DFT results

Task: estimate the r2SCAN+rVV10 result for damiaoite (PtIn2).
Answer: electronic density of states near the Fermi level (within about 0.4 eV) 0.363 states/eV per atom

Task: estimate the r2SCAN+D3(BJ) result for a neutral vacancy on the S sublattice (V_S) (site 3 of 3) in Hf4S3Se3Te2 (P1, no. 1) (periodic cell with 24 atoms).
Answer: electronic density of states near the Fermi level (within about 0.4 eV) 0.303 states/eV per atom

Q: What does MS1 give for Pb substituting for P (Pb_P) (site 4 of 5) in Nb8AsP7 (Amm2, no. 38) (1/14 substitution)?
A: The electronic density of states near the Fermi level (within about 0.4 eV) is 0.356 states/eV per atom.

Q: What does PBEsol give for As substituting for Si in CoNi3Si8 (Fmmm) (1 in 16)?
A: The electronic density of states near the Fermi level (within about 0.4 eV) is 0.228 states/eV per atom.

Q: What does PBEsol give for As substituting for P (As_P) in Y4PSe2S (P2/m, no. 10) (1/4 substitution)?
A: The electronic density of states near the Fermi level (within about 0.4 eV) is 0.376 states/eV per atom.

Q: What does r2SCAN+D3(BJ) give for Ir substituting for Nb (Ir_Nb) (site 1 of 3) in niobium diselenide (P-6m2, no. 187) (1/12 substitution)?
A: The electronic density of states near the Fermi level (within about 0.4 eV) is 0.644 states/eV per atom.

Q: What does r2SCAN give for As substituting for Ge (site 2 of 2) in Si2CGe (Cmm2) (25% As)?
A: The electronic density of states near the Fermi level (within about 0.4 eV) is 0.129 states/eV per atom.

Task: estimate the HSE12s result for Bi substituting for Sn (Bi_Sn) in ζ′-Au5Sn (1/4 substitution).
Answer: electronic density of states near the Fermi level (within about 0.4 eV) 0.238 states/eV per atom